First-principles data

polar Pca2₁ HfO2 containing Mn on 3.12% of cation sites together with compensating O-site vacancies on 1.56% of O sites, fully relaxed, one Hf31MnO63 special quasirandom structure (SQS), single-domain, x_1 along the long axis and x_3 along P, with P referenced to fluorite by r2SCAN+rVV10 (remark: not checked against measurements) => elastic stiffness coefficient c44 (Voigt notation) 91 GPa, elastic stiffness coefficient c55 (Voigt notation) 91 GPa, elastic stiffness coefficient c66 (Voigt notation) 130 GPa
Ni atom inserted into amorphous Ni60Nb40, initially placed in the largest voids and relaxed, averaged over sites by PBEsol on r2SCAN geometries (remark: the same calculation in r2SCAN missed its lab check; a learned potential made the glass; other atoms move most in some hops; single hops understate the barrier to diffusion) => lowest single-hop migration barrier 1.33 eV
wurtzite Al0.67Sc0.33N doped with 8.33% In on the cation sites, stress-free, one Al28Sc16In4N48 SQS, most favourable unconstrained ferroelectric reversal path identified in a cell of 48 f.u. by r2SCAN+rVV10 (remark: not checked against measurements) => barrier height for polarization switching 67.4 meV per formula unit
a-Al2O3 slab with 7.2 surface OH per nm², reaction Mo(CO)6 → Mo(CO)5* + CO at a full inhibitor layer of (dimethylamino)trimethylsilane (bound by SiMe3(NMe2) + H* → SiC3H9* + C2H7N; 2.7 per nm²), 1.11 nm² supercell by HSE06-D3(BJ)//r2SCAN+rVV10 (remark: not checked against measurements; from a constrained structure, not a true saddle; one patch of a glass that a learned potential made; the slab has a lower form) => transition-state level, with the zero of energy at the separated reactants 1.53 eV, activation barrier from the adsorbed state 2.24 eV
wurtzite GaN doped with 8.33% Y on the cation sites, film orientation (0001), 0% biaxial strain, single quasi-random Ga44Y4N48 supercell, mono-domain by r2SCAN+rVV10 (remark: not checked against measurements) => elastic stiffness coefficient c11 (Voigt notation) 322 GPa, elastic stiffness coefficient c12 (Voigt notation) 137 GPa, elastic stiffness coefficient c13 (Voigt notation) 109 GPa, elastic stiffness coefficient c33 (Voigt notation) 333 GPa, elastic stiffness coefficient c44 (Voigt notation) 86 GPa
methylated silica glass (SiCOH) with equal numbers of methyl groups and Si atoms (simulation cell Si22C22O33H66), one CH4 molecule, lowest-energy interstitial site of one cell, centre 2.07 Å from the nearest pristine host atom, shortest nonbonded contact H···H 2.50 Å, static configuration by r2SCAN+rVV10 (remark: the glass is a bond-switching model) => largest harmonic wavenumber of the guest species with the host immobilized 3140 1/cm, harmonic wavenumber ν̃ of the 2nd highest guest mode in a rigid glass matrix 3130 1/cm, harmonic wavenumber ν̃ of the 3rd highest guest mode in a rigid glass matrix 3120 1/cm, 4th highest harmonic frequency of the guest (host atoms fixed) 3010 1/cm, 5th highest harmonic frequency of the guest (host atoms fixed) 1550 1/cm, 6th highest harmonic frequency of the guest (host atoms fixed) 1540 1/cm
Heusler InCu2Sc (space group Fm-3m, #225) by r2SCAN + Boltzmann transport (remark: this method missed its lab check) => λ_mfp at 295 K, from ρλ/ρ_e-ph 9.64 nm, λ_e (current-weighted, T = 295 K) 10.4 nm
reaction Ta(SH)5(g) + e⁻ → Ta(SH)4(g) + SH⁺(g) + 2e⁻ by ωB97M-V//ωB97X-D3(BJ) (remark: not checked against measurements) => minimum energy thermochemically required for the reaction at 0 K 12.81 eV
AlCl4(ads) → AlCl3(ads) + Cl(ads) on RhAl(110) with mixed Al/Rh termination by r2SCAN+rVV10//rev-vdW-DF2 (remark: this method puts whole depositions too far uphill) => ΔE of reaction with adsorbates at infinite separation -0.43 eV
an O vacancy near the interface of HfO2/SiO2 on Si(110), 2.9 Å into the amorphous HfO2 from interface 2, the first interface of SiO2 with HfO2, at a site bonded to 4 Hf, Fermi level at the VBM of Si, against O2 molecules by r²SCAN (remark: one site in one model; a nearby site is lower; a lower state of another sort isn't counted; not checked against measurements) => defect formation energy in charge state +1 5.79 eV, defect formation energy in charge state 0 6.63 eV
Co substituting for Al at the Σ5 (310)[001] symmetric tilt grain boundary in CsCl-type RuAl, substituting for Al 0.9 Å from the boundary plane, one solute atom per 0.84 nm² by r²SCAN (remark: not checked against measurements) => solute segregation energy, referenced to a substitutional site in bulk RuAl (negative values favour segregation) -0.06 eV
amorphous Si3N4 with 4.3 NH2 and 4.3 NH per 100 Å² of surface, (cyclopentadienyl)trimethoxohafnium adsorbed on a full inhibitor layer of acetylacetone (enol) (bound by Hacac + NH2* → C5H7O2* + NH3; 3.4 per nm²), less one molecule per cell,, 1.16 nm² supercell by optB88-vdW//r2SCAN+rVV10 (remark: not checked against measurements; one patch of a glass that a learned potential made; the slab has a lower form) => molecular adsorption energy (negative if bound) -0.98 eV
a parallel bilayer of WSe2 in AbA BcB stacking, at -1% biaxial strain, sites lettered from the bottom, anions in capitals by HSE06 on r2SCAN+rVV10 geometries (remark: not checked against measurements) => VB splitting at K (top two bands) 47 meV, mean on-site electrostatic potential of the top layer with respect to that of the bottom layer -39.3 mV
gas-phase reaction Sn(OiPr)4 + H2S → Sn(OiPr)3(SH) + iPrOH by PBE0-D3(BJ) (remark: not checked against measurements; the barrier from the reactants' complex may be much higher) => one-step activation enthalpy at 298 K relative to the separated reactants -7.3 kJ mol⁻¹, entropy of activation at 298 K and 1 bar (elementary step, from separated reactants) -139 J/(mol K)
biaxially strained (+3.0%) clean Si(001)-(2×1), reaction Sn (second layer) + Si (top layer) → Sn (top layer) + Si (second layer) (direct exchange between the top two layers; the two bonded atoms swap places directly, with no adatom or vacancy to help), 2.51 nm² surface cell by transition-state theory on rev-vdW-DF2//r2SCAN+rVV10 (remark: not checked against measurements) => decadic logarithm of the kinetic constant for passing over the barrier, k in s⁻¹, at 400 °C 4.9, decadic logarithm of the kinetic constant for passing over the barrier, k in s⁻¹, at 600 °C 6.8, decadic logarithm of the kinetic constant for passing over the barrier, k in s⁻¹, at 800 °C 8.0, decadic logarithm of the kinetic constant for passing over the barrier, k in s⁻¹, at 1000 °C 8.8
CCN(ads) → C2(ads) + N(ads) on the Rh(111) surface by r2SCAN+rVV10//rev-vdW-DF2 (remark: not checked against measurements; the slab's lower magnetic state isn't used) => ΔE of reaction with adsorbates at infinite separation -0.06 eV